Calculated properties

Zr2Ti2N3 [C2/m] was studied in GGA-PBEsol, where its formation enthalpy equals -1.76 eV per atom. Ca₂LaYGa₄Si₃Ge [Cm] was studied in r²SCAN, where its ρ equals 4.717 g/cm³, its average nearest-neighbour interatomic distance equals 2.626 Å, its unit-cell parameter a equals 19.34 Å, its b equals 4.102 Å, its c equals 7.090 Å and its angle β between the conventional lattice vectors a and c equals 111.4 degrees. Cd₂OSe (110) [Cmc2₁] (7.2 Å film) was studied in HSE (remark: doubtful: the cells may differ in a second way, such as a distortion that only some of them made, so their differences needn't come from the stated change), where its electron affinity equals 4.27 eV. Within HSE, the neutral Al vacancy in NbNi₂Al [P6₃/mmc] (32-atom cell) is found to have a DOS within ~0.4 eV of EF of 0.410 states/eV per atom.